Computed values

| Formula | Space group | Theory | Atomic volume [Å^3/atom] |
|---|---|---|---|
| PtTlF6 | C2/m | optB88-vdW | 14.1 |
| GaAlNSb | R3m | GGA-PBEsol | 17.9 |